DFT (r2SCAN) gives N_O-Al_Y in cubic Y2O3 (charge +2, C1 symmetry, local vibrational mode: the 3rd highest of 5, shared by the defect's Al and N) (remark: its lab check passed, but had no case like this) a harmonic ¹⁴N → ¹⁵N isotope shift for the defect N atom of -7.7 cm^-1.

DFT (r2SCAN) gives P on Si's site next to P on Si's site in HfSiO4 (I41/amd) (charge 0, C1 symmetry, local vibrational mode: the only one) (remark: its lab check passed, but had no case like this; the structure may be metastable in r2SCAN; may lie within the host's longitudinal optical band) a ¹⁶O → ¹⁸O isotope shift of the harmonic frequency for an O atom 1.53 Å from the defect P atom of -8.9 cm^-1.

DFT (r2SCAN) gives Ge on C's site next to interstitial H in C (Fd-3m) (charge +1, C1 symmetry, local vibrational mode: the highest of 2, an asymmetric C-H-C stretch) (remark: rough, as the stretch pulls hard on its neighbours) a Δω_harm (H→D at the defect) of -889.4 cm^-1 and a H/D wavenumber ratio in the harmonic approximation on deuteration of the defect of 1.395.

DFT (r2SCAN) predicts that C on P's site next to Si on In's site in zinc-blende InP (F-43m) (charge 0, C3v symmetry, local vibrational mode: the 2nd highest of 6 found about its light atoms, 2-fold degenerate) (remark: further local modes may be missing) has a ¹²C→¹³C isotope shift of the harmonic frequency for the defect's C atom of -16.5 cm^-1 and a ²⁸Si→³⁰Si isotope shift of the harmonic frequency for the defect's Si atom of -0.9 cm^-1.